Computed values

Q: What does r²SCAN give for N4Sc3Tl2Zr2 [P-3m1, No. 164]?
A: The formation energy is -1.50 eV atom⁻¹.